First-principles data

## Au, (111) surface, slab thickness = 7.1 Å
PBE+D4 results
density of states within about 0.2 eV of the Fermi level: 0.323 states/eV per atom

## MgLu, (11-20) film, about 10 Å thick, with Y for the outermost Lu
PW91 results
density of states within about 0.2 eV of the Fermi level: 1.451 states/eV per atom

## orthorhombic Zr₂CSi (Pmc2₁), (010) surface, slab thickness = 5.0 Å
DFT (r2SCAN) results
density of states within about 0.2 eV of the Fermi level: 0.802 states/eV per atom

## WGeSi (Cmcm), (001) surface, 9.2 Å film
DFT (r2SCAN) results
density of states within about 0.2 eV of the Fermi level: 0.561 states/eV per atom

## hexagonal MoTiN₂ (P-6m2)
DFT (LDA) results
density of states within about 0.2 eV of the Fermi level: 0.350 states/eV per atom
mean Fermi velocity: 2.082 10⁵ m/s

## AlB2-type MoB₂, (11-20) surface, slab thickness = 13.6 Å
DFT (r2SCAN) results
density of states within about 0.2 eV of the Fermi level: 0.499 states/eV per atom

## Sn₄Cu, slab model of the (110) surface, around 8 Å in thickness
DFT (r2SCAN) results
remark: doubtful
density of states within about 0.2 eV of the Fermi level: 0.327 states/eV per atom

## Sr2Pt2Cd (Immm), (100) surface, 4.5 Å film
DFT (PBEsol) results
density of states within about 0.2 eV of the Fermi level: 0.388 states/eV per atom